Calculated properties

| Compound | Case | Functional | Remark | Binding energy (positive if bound) relative to 2 free F atoms (charge 0 before and after) [eV] | Binding energy (positive if bound) relative to 2 free F atoms (Fermi level at the VBM of Si0.25Ge0.75) [eV] | Binding energy (positive if bound) relative to 2 free F atoms (Fermi level at mid-gap of Si0.25Ge0.75) [eV] | Binding energy (positive if bound) relative to 2 free F atoms (Fermi level at the CBM of Si0.25Ge0.75) [eV] |
|---|---|---|---|---|---|---|---|
| O vacancy with added 2 F near the interface of SiO2 on relaxed Si0.25Ge0.75(001) | 0.0 Å into the amorphous SiO2 from interface 1 | DFT (r2SCAN) | one site in one model; not checked against measurements | 10.10 | 10.10 | 10.10 | 10.10 |